DFT results

formula, space group, system, theory, remark, result
β-gallium(III) oxide, C2/m, "pair made of C substituting for O and Ti substituting for Ga, charge +1, at a 3-fold site of O and a 6-fold site of Ga, Cs symmetry", r2SCAN, -, d(C–O) at the defect 1.561 Å; total spin magnetic moment 0 μ_B
bare TiN(100), -, "reaction Ru(chd)(CO)3 → Ru(chd)(CO)2* + CO* (Ru(chd)(CO)3 = tricarbonyl(1,3-cyclohexadiene)ruthenium) at a full inhibitor layer of pyridine (bound by pyridine → C5H4N* + ½ H2; 4.5 per nm²), 1.78 nm² cell", optB88-vdW//r2SCAN+rVV10, not checked against measurements, "reaction energy with the products still adsorbed, referenced to the separated reactants 0.84 eV"
WOI3 adsorbate on the silicon-terminated (112) face of tetragonal-phase WSi2, -, -, rev-vdW-DF2, "the surface itself rearranges; some starts fell apart, so it may be short-lived", W–O bond length in the adsorbate 2.10 Å
aluminum, Fm-3m, "under uniaxial tension along [211], all other stress components relaxed", RPBE, -, "σ_true (tension, ε = 1%) 0.76 GPa; σ_true (tension, ε = 2.5%) 1.80 GPa; σ_true (tension, ε = 5%) 3.33 GPa; σ_true (tension, ε = 7.5%) 4.55 GPa; σ_true (tension, ε = 10%) 5.43 GPa; σ_true (tension, ε = 12.5%) 6.09 GPa"
the reaction CO2* → CO* + O* on Co/Si-terminated CoSi2(110), -, -, harmonic transition-state theory on rev-vdW-DF2, this method missed its lab check on barriers, "base-10 logarithm of the forward reaction rate constant in s⁻¹ at 200 °C 9.9; base-10 logarithm of the forward reaction rate constant in s⁻¹ at 300 °C 10.7; base-10 logarithm of the forward reaction rate constant in s⁻¹ at 400 °C 11.2; log10 of the reverse rate constant in s⁻¹ at 300 °C, per site at unit coverages -4.5; log10 of the reaction probability per gas-surface collision at 300 °C -0.4"
unsupported (111) nanosheet comprising 2 cationic layers of orthorhombic Pca21-Hf0.5Zr0.5O2, -, "spontaneous polarization along c, Hf/Zr/Hf/Zr plane sequence, 4 H2O/45 Å² adsorbed on each face, 1 H⁺/45 Å² shifted from the + face to the − face", r2SCAN+rVV10, not checked against measurements; some molecules are loosely bound and turn easily; sensitive to the arrangement of H, "vacuum level difference between the polar faces (positive minus negative) 1.02 eV; ionisation energy change ΔIE from the bare film (bulk band-edge reference, two-face average) -1.58 eV"
gas-phase dissociative electron attachment e⁻ + CrCp → Cr⁻ + Cp, -, -, CCSD(T)//ωB97X-D3(BJ), not checked against measurements, 0 K thermochemical threshold energy 2.00 eV
the gas-phase reaction Ga(SMe)3 → Ga(SMe)2 + SMe, -, -, PBE0-D3(BJ), -, "r(Ga-S), leaving ligand, reactant geometry 2.182 Å; total Wiberg-Mayer bond order to the leaving ligand 1.07; inverse compliance constant of the breaking bond 218 N/m; q_Bader(LG), reactant (LG = leaving group) -0.42 e; D_e (frozen fragment geometries) 333 kJ/mol"
AlCl3* + NiCl2* -> AlCl4* + NiCl* on Al/Ni-terminated NiAl (110), -, -, r2SCAN+rVV10//rev-vdW-DF2, "the same calculation in rev-vdW-DF2 missed its lab check; only an estimate, as no saddle converged; further bonds break past the saddle; the top lies below the separated reactants or products", E_a relative to separately adsorbed reactants 0.22 eV
decomposition of surface-bound RuCl2(CO)3 to RuCl2(CO)2* and CO* on Ru/Si-terminated CsCl-type RuSi (110), -, -, rev-vdW-DF2, this method missed its lab check, barrier height from the adsorbed reactant to the transition state 0.51 eV; E_TS − E(gas-phase reactant) -2.65 eV
"magnesium-doped Hf0.5Zr0.5O2 in the polar Pca2_1 phase, Mg on 3.12% of cation sites with compensating V_O on 1.56% of O sites", -, "zero external stress, one Zr16Hf15MgO63 SQS supercell, one domain, index 1 for the long axis and 3 for the polar axis, pointing along P relative to fluorite", LDA, not checked against measurements, piezoelectric modulus e33 -1.44 C/m2; piezoelectric modulus e31 -1.00 C/m2; piezoelectric modulus e32 -1.47 C/m2; piezoelectric modulus e15 -0.15 C/m2; piezoelectric modulus e24 0.75 C/m2
"Sn in bcc Mo at the Σ = 3 symmetric tilt boundary, GB plane (111), rotation axis [1-10]", -, areal solute density 1/0.69 nm⁻², r2SCAN, only its sign was checked against measurements, "Δ(2γ_int) per solute atom in the Rice-Wang model, solute at its most stable site on either fracture surface (negative = embrittling) -1.41 eV; solute-induced change in work of separation, with the solute at its most stable site on either fracture surface -0.33 J/m2"
wurtzite AlN with Y on 4.17% of the cation sites, -, "stress-free, one quasi-random Al46Y2N48 cell", LDA, the same calculation in r2SCAN+rVV10 missed its lab check, "ordinary component of the high-frequency dielectric tensor, E ⊥ c 4.61; electronic dielectric constant along [0001] 4.81"
B4 zinc oxide, -, "O self-interstitial, charge +1, spin 1/2, about C1 symmetry, nucleus: Zn with 4 O at 1.92 to 2.10 Å, 2.1 Å from the atom with the most spin", r2SCAN on HSE06 geometries, -, ⁶⁷Zn electric quadrupole coupling e²qQ/h 41.9 MHz; integrated spin magnetization in the atom's Voronoi volume 0.020 electrons
monoclinic (P21/c) ZrO2 with Al on 12.5% of cation sites and F on 6.25% of anion sites, -, "σ = 0, single SQS configuration, Zr28Al4O60F4", PBEsol, not checked against measurements; the polar phase is strongly distorted; a more distorted form of the stress-free polar phase is lower, ΔE relative to the polar Pca2_1 phase -57.3 meV per formula unit
non-crystalline In-Zn oxide of metal composition In:Zn = 5:1, -, "O atom (bonded to 3 In and 1 Zn; 2.57 Å from the defect) at interstitial H (charge -1; as H on metal; nearest metals In at 1.9 Å, In at 1.9 Å, In at 2.1 Å, In at 3.0 Å and In at 3.2 Å)", r2SCAN, such values missed their lab check; a learned potential made the glass; usually not the lowest form at this charge, ¹⁷O quadrupolar coupling constant C_Q -1.74 MHz; electric field gradient asymmetry parameter 0.89
"initially bare rutile TiO2(110), after adsorbing 3.5 HF per nm²", -, 1.15 nm² cell, r2SCAN+rVV10, "a rebuilt layer, which a real surface needn't reach; sensitive to the slab's thickness", mean Bader charge of added F bonded to 2 Ti -0.72 e; mean F-Ti bond distance for added F coordinated to 2 Ti 1.989 Å
amorphous In-Ga-Zn oxide (In:Ga:Zn = 2:1:1), -, "O atom (bonded to 3 In and 1 Ga; 2.75 Å from the defect) at interstitial H (charge -1; as H on metal; nearest metals Zn at 1.5 Å, Ga at 2.1 Å, In at 2.6 Å, In at 3.2 Å and Ga at 3.5 Å)", HSE06 on r2SCAN geometries, "such values missed their lab check; a learned potential made the glass; usually not the lowest form at this charge; the sign means little, as η is near 1", ¹⁷O quadrupolar coupling constant C_Q -2.73 MHz
an O vacancy near the interface of amorphous Al2O3 on amorphous InGa3Zn2O8, -, "0.4 Å into the amorphous Al2O3 from interface 2, total charge +2, reaction: H in the O vacancy + H on a nearby anion → the vacancy + H2", HSE06, "one path at one site in one model; the H2 is bound to the site; an end point may not be fully relaxed; more than one step, with one saddle converged; the path dips below its start; the reactants have a lower arrangement; not checked against measurements", energy barrier from the initial state to the transition state 0.58 eV
"dissociative (e,2e) reaction of gas-phase PbO yielding Pb⁺ and atomic O", -, -, r2SCAN-D4//ωB97X-D3(BJ), not checked against measurements, 0 K thermochemical threshold energy 11.21 eV
interstitial H in amorphous InGaZnO4 (cooled at 270 K/ps), -, 168-atom sample no. 8, r2SCAN + transition-state theory, "a learned potential made the glass; the activation energy is too high, to judge by measurements", "log10 D (cm²/s) at 100 °C, q = +1 -16.2; log10 D (cm²/s) at 200 °C, q = +1 -13.3; log10 D (cm²/s) at 300 °C, q = +1 -11.4; log10 D (cm²/s) at 400 °C, q = +1 -10.0"
a-InGaZnO (In:Ga:Zn = 3:1:1), -, "O atom (neighbours Ga at 1.83 Å (which has 4 O), Zn at 1.86 Å (4 O), In at 2.04 Å (5 O); 3.11 Å from the defect) at an O vacancy (charge 0; the missing O was bonded to 1 In and 3 Zn; nearest metals In at 1.2 Å, Zn at 2.0 Å, Zn at 2.4 Å, Zn at 2.8 Å and Zn at 3.3 Å)", r2SCAN with half a core hole, such values missed their lab check; a learned potential made the glass, "change in oxygen K-edge X-ray absorption onset energy from that of the same atom without the defect -0.30 eV; O K-edge XANES centroid shift (same atom, with defect minus without) 0.24 eV"
ion-pair dissociation of gaseous NiCl into Ni⁺ and Cl⁻ by electron impact, -, -, ωB97M-V//ωB97X-D3(BJ), not checked against measurements; the double hybrid and the other functionals disagree; an electronic state is unsure, 0 K thermochemical threshold energy 7.92 eV
"BO_ads → B_ads + O_ads on θ-CuAl2(001), Al-terminated", -, -, rev-vdW-DF2, not checked against measurements, "energy change of the surface reaction, each species adsorbed on its own -0.71 eV"
Al(N(CH3)2)(Me-amd) adsorbed on Al/Sc-terminated Al3Sc(111), -, "Me-amd: N,N'-dimethylacetamidinate", rev-vdW-DF2, -, d_C–C of the adsorbed species 1.49 Å
Si vacancy near the SiO2/Si(110) interface, -, "8.6 Å on the Si side of interface 1, site bonded to 4 Si atoms", HSE06, one site in one model; this method missed its lab check, isotropic 29Si hyperfine parameter at the most spin-polarized atom in charge state +1 -256.7 MHz
N vacancy near the heterointerface of Al0.25Ga0.75N grown pseudomorphically on GaN(0001), -, "Al0.25Ga0.75N side of interface 1, which is the Ga-polar (0001) face of GaN, 3.5 Å in, 1 Al + 3 Ga nearest neighbours", HISS, one site in one model; the same calculation in HSE06 missed its lab check, defect effective U parameter centered on charge state +2 -0.19 eV; defect effective U parameter centered on charge state +1 2.80 eV; defect effective U parameter centered on charge state 0 0.16 eV
the reaction CHCHC* → C2H2* + C* on Si-terminated C54-TiSi2(111), -, -, harmonic transition-state theory on optB88-vdW//rev-vdW-DF2, the same calculation in rev-vdW-DF2 missed its lab check on barriers; the saddle has no imaginary mode on a rigid slab, base-10 logarithm of the forward reaction rate constant in s⁻¹ at 200 °C 1.2; base-10 logarithm of the forward reaction rate constant in s⁻¹ at 300 °C 3.3; base-10 logarithm of the forward reaction rate constant in s⁻¹ at 400 °C 4.8
amorphous SiO2 with 4.1 OH per nm², -, "reaction [C5H9O2]* + Ru(tmm)(CO)3 → [C5H9O2]Ru(tmm)(CO)2* + CO (Ru(tmm)(CO)3 = tricarbonyl(trimethylenemethane)ruthenium) at a full inhibitor layer of pivalic acid (bound by tBuCOOH + OH* → C5H9O2* + H2O; 2.8 per nm²), less one molecule per cell,, 1.45 nm² cell", ωB97M-V//r2SCAN+rVV10, not checked against measurements; an unconfirmed saddle; one patch of a glass that a learned potential made; the slab has a lower form, E_TS relative to the separated reactants 0.89 eV; E_a from the adsorbed state 1.65 eV
damiaoite (PtIn2), -, relaxed using the r2SCAN functional, LAK, -, "ρ₀ × λ, isotropic constant electron mean free path 9.58 ×10⁻¹⁶ Ω m²"
gas-phase dissociative ionization e⁻ + In(OiPr)2 → In(OiPr)⁺ + OiPr + 2 e⁻, -, -, ωB97M-V//ωB97X-D3(BJ), not checked against measurements, 0 K thermochemical threshold energy 9.41 eV
NiCl2(10-14) slab, -, "reaction Ni* + SMe2(g) → Ni(SMe2)* at a top Ni atom (originally bonded to 5 Cl), 1.44 nm² surface cell", RPBE//r2SCAN+rVV10, not checked against measurements, ΔE_uptake of the ligand -0.39 eV